Computed values

Crystal & System & Theory & Remark & Infrared intensity (per cell, summed over both in-plane directions) [km/mol] \\
\hline
amorphous SiO$_{2}$ with a surface OH density of 4.1 nm⁻² & band of the Hf-O stretch of OH bonded to Hf (the lower in wavenumber of 2 such; one mode per cell) at the reacting site before the step O-H* + O-Hf(OH)3* → (O)2Hf(OH)2* + H2O (earlier: HfCl4 binds at O-H and loses Cl as HCl, then H2O replaces the grafted group's Cl with OH, releasing HCl (three times)), 1.5 nm² supercell & DFT-PBEsol & not checked against measurements; one small patch, and a learned potential made the glass; rough, from few k-points & 53 \\